Simulation summary

According to HSE06 hybrid DFT, BaPbBr4 (I41/amd) has a theoretical E_g^dir of 4.37 eV.